Calculated properties

At the r2SCAN level, the 99Ru Mössbauer resonance in platinum ruthenium oxide (PtRuO<sub>4</sub>) (space group I4<sub>1</sub>md) shows an isomeric shift of ruthenium referred to Ru metal of -0.24 mm/s, a Mössbauer quadrupole coupling of ruthenium of 0.95 mm/s, a ruthenium electric field gradient (V<sub>zz</sub>) of 12.3 ×10²¹ V/m² and a Ru quadrupolar asymmetry parameter η<sub>Q</sub> of 0.48.
According to r2SCAN, the 99Ru Mössbauer resonance in intermetallic V<sub>6</sub>Mo<sub>3</sub>Ru (space group P2<sub>1</sub>/m) has an isomeric shift of ruthenium referred to Ru metal of 0.17 mm/s, a Mössbauer quadrupole coupling of ruthenium of -0.16 mm/s, a ruthenium electric field gradient (V<sub>zz</sub>) of -2.09 ×10²¹ V/m² and a Ru quadrupolar asymmetry parameter η<sub>Q</sub> of 0.24.
According to r2SCAN, the 99Ru Mössbauer resonance in intermetallic V<sub>6</sub>Mo<sub>5</sub>Ru (space group Immm) has an isomeric shift of ruthenium referred to Ru metal of 0.14 mm/s and a Mössbauer quadrupole coupling of ruthenium of -0.01 mm/s.
According to r2SCAN, the 99Ru Mössbauer resonance in RuO<sub>2</sub>F<sub>2</sub> (space group P4<sub>1</sub>2<sub>1</sub>2) has an isomeric shift of ruthenium referred to Ru metal of 0.33 mm/s, a Mössbauer quadrupole coupling of ruthenium of -0.17 mm/s, a ruthenium electric field gradient (V<sub>zz</sub>) of -2.19 ×10²¹ V/m² and a Ru quadrupolar asymmetry parameter η<sub>Q</sub> of 0.61.
At the r2SCAN level, the 99Ru Mössbauer resonance in intermetallic VWRu<sub>2</sub> (space group P4/mmm) shows an isomeric shift of ruthenium referred to Ru metal of 0.06 mm/s, a Mössbauer quadrupole coupling of ruthenium of -0.09 mm/s, a ruthenium electric field gradient (V<sub>zz</sub>) of -1.22 ×10²¹ V/m² and a Ru quadrupolar asymmetry parameter η<sub>Q</sub> of 0.00.
At the r2SCAN level, the 99Ru Mössbauer resonance in intermetallic ScNiRuAl (space group Pmmm) shows an isomeric shift of ruthenium referred to Ru metal of -0.30 mm/s, a Mössbauer quadrupole coupling of ruthenium of 0.67 mm/s, a ruthenium electric field gradient (V<sub>zz</sub>) of 8.69 ×10²¹ V/m² and a Ru quadrupolar asymmetry parameter η<sub>Q</sub> of 0.22.
According to r2SCAN, the 99Ru Mössbauer resonance in intermetallic TiNbMnRu (space group P4mm) has an isomeric shift of ruthenium referred to Ru metal of 0.07 mm/s, a Mössbauer quadrupole coupling of ruthenium of -0.02 mm/s, a ruthenium electric field gradient (V<sub>zz</sub>) of -0.31 ×10²¹ V/m² and a Ru quadrupolar asymmetry parameter η<sub>Q</sub> of 0.00.
According to r²SCAN+rVV10, the 99Ru Mössbauer resonance in RuC<sub>4</sub>O<sub>4</sub>I<sub>2</sub> (space group C2/c) has an isomeric shift of ruthenium referred to Ru metal of -0.09 mm/s, a Mössbauer quadrupole coupling of ruthenium of -0.43 mm/s, a ruthenium electric field gradient (V<sub>zz</sub>) of -5.60 ×10²¹ V/m² and a Ru quadrupolar asymmetry parameter η<sub>Q</sub> of 0.31.